First-principles data

With r2SCAN meta-GGA, we obtain for MgPdAu4 in C2/m an elastic shear modulus of 33 GPa and an elastic modulus (E) of 93 GPa.

Calculations on SrGaGe in P63/mmc with r2SCAN meta-GGA yield an elastic shear modulus of 40 GPa and an elastic modulus (E) of 95 GPa.

With r2SCAN meta-GGA, we obtain for ZrNiSi2 in Cmcm an elastic shear modulus of 79 GPa and an elastic modulus (E) of 206 GPa.

With r2SCAN meta-GGA, we obtain for Sm2CoGa8 in P4/mmm an elastic shear modulus of 54 GPa and an elastic modulus (E) of 134 GPa.

With r2SCAN meta-GGA, we obtain for Rb2AsS3 in C2/m an elastic shear modulus of 7 GPa and an elastic modulus (E) of 18 GPa.

Calculations on Li3P11 in R3 with r2SCAN+rVV10 yield an elastic shear modulus of 6 GPa and an elastic modulus (E) of 15 GPa.

Calculations on As2TeSe2 in C2/m with r2SCAN+rVV10 yield an elastic shear modulus of 18 GPa and an elastic modulus (E) of 45 GPa.

Calculations on Nb4FeP in P4/mcc with r2SCAN meta-GGA yield an elastic shear modulus of 93 GPa and an elastic modulus (E) of 240 GPa.